We ran r²SCAN on tetragonal Ba2Au7Sn (space group #115) and found that its imaginary part of the interband dielectric function at 0.5 eV is 71, its imaginary part of the interband dielectric function at 0.75 eV is 45, its imaginary part of the interband dielectric function at 1 eV is 36, its imaginary part of the interband dielectric function at 1.25 eV is 24, its imaginary part of the interband dielectric function at 1.5 eV is 18 and its imaginary part of the interband dielectric function at 2 eV is 13.
We ran r²SCAN on Nb2W3B2 (space group C2/m) and found that its imaginary part of the interband dielectric function at 0.5 eV is 60, its imaginary part of the interband dielectric function at 0.75 eV is 51, its imaginary part of the interband dielectric function at 1 eV is 47, its imaginary part of the interband dielectric function at 1.25 eV is 40, its imaginary part of the interband dielectric function at 1.5 eV is 34 and its imaginary part of the interband dielectric function at 2 eV is 25.
We ran r²SCAN on Zr3Pd2Cu (space group P4/mmm) and found that its imaginary part of the interband dielectric function at 0.5 eV is 126, its imaginary part of the interband dielectric function at 0.75 eV is 62, its imaginary part of the interband dielectric function at 1 eV is 35, its imaginary part of the interband dielectric function at 1.25 eV is 24, its imaginary part of the interband dielectric function at 1.5 eV is 19 and its imaginary part of the interband dielectric function at 2 eV is 10.
When monoclinic Mg8IrAg2 (space group #12) is calculated with r²SCAN, the imaginary part of the interband dielectric function at 3 eV is 8.9 and the imaginary part of the interband dielectric function at 5 eV is 2.8.